Simulation summary

[GLLB-SC] double perovskite Cs2AgInF6 (Fm-3m), -1.5% uniaxial strain along [001] (remark: doubtful): directionally averaged hole effective mass (harmonic mean) = 1.490 m_e
[DFT-PBEsol] hafnium tin sulfide (HfSn3S8) (R-3m), +1.5% biaxial strain parallel to (0001) (remark: doubtful): directionally averaged hole effective mass (harmonic mean) = 0.496 m_e
[DFT (r2SCAN)] La2O3 (Ia-3), on the lattice of Gd2O3: directionally averaged hole effective mass (harmonic mean) = 1.442 m_e
[DFT (r2SCAN)] scandium gallium aluminum nitride (ScGaAl2N4) (Pm) (remark: doubtful): directionally averaged hole effective mass (harmonic mean) = 1.555 m_e
[DFT (r2SCAN)] hafnium zirconium oxide (HfZr3O8) (C2/m), 4 GPa (remark: doubtful): directionally averaged hole effective mass (harmonic mean) = 0.705 m_e
[DFT (LDA)] mercury zinc telluride (Hg2ZnTe3) (C2) (remark: doubtful): directionally averaged hole effective mass (harmonic mean) = 0.436 m_e
[DFT-PBE] lutetium tantalum niobium oxide (Lu2TaNbO8) (P2): directionally averaged hole effective mass (harmonic mean) = 2.093 m_e
[revTPSS] scandium indium gallium nitride (ScIn2GaN4) (C2/m) (remark: doubtful): directionally averaged hole effective mass (harmonic mean) = 0.634 m_e